DFT results

| crystal | case | functional | remark | result |
|---|---|---|---|---|
| low quartz (silica) | Si vacancy, spin state with total moment 1 μB for defect charge -1 and 0 μB for defect charge -2, metastable form of the defect at charge -1 | HISS | one charge is never the lowest (negative U) | generalised configuration coordinate offset ΔQ between the -1 and -2 charge states 2.35 amu^½ Å; maximum atomic displacement between charge states -1 and -2 0.26 angstrom |
| Cu2O(100) with 5.6×10¹⁴ cm⁻² bridging OH (copper native oxide model) | reaction Ru(acac)2(CO)2 → Ru(acac)2(CO)* + CO (Ru(acac)2(CO)2 = bis(acetylacetonato)dicarbonylruthenium), supercell area of 1.43 nm² | rev-vdW-DF2//r²SCAN+rVV10 | not checked against measurements | reaction energy with the products still adsorbed, referenced to the separated reactants 0.38 eV; ΔE_rxn (separated reactants → separated products) 0.46 eV; product desorption energy 0.08 eV |
| CH3 adsorbed on bare Ru(0001) | coverage 0.99 per nm², intact | vdW-DF2 | the same calculation in r2SCAN+rVV10 missed its lab check | adsorption energy (negative if bound) -1.64 eV |
| amorphous In-Ga-Zn oxide (In:Ga:Zn = 1:1:4) | 13 O atoms (those within 4 Å of the defect) at an O vacancy (charge +2; the missing O was bonded to 1 Ga and 3 Zn; nearest metals Zn at 2.2 Å, Zn at 2.4 Å, Ga at 2.4 Å, Zn at 2.6 Å and Ga at 3.1 Å) | DFT (r2SCAN) | not checked against measurements; a learned potential made the glass; without the cell's charged background, about 0.2 eV higher per unit of positive charge | initial-state contribution to the mean oxygen 1s binding-energy shift from the same atoms in the absence of the defect 0.14 eV |